Simulation summary

Calculations on dipotassium heptafluoroniobate [P2₁/c] with r2SCAN yield an avg. Bader vol. (K) of 18.8 Å³, an avg. Bader vol. (Nb) of 8.5 Å³ and an avg. Bader vol. (F) of 15.3 Å³.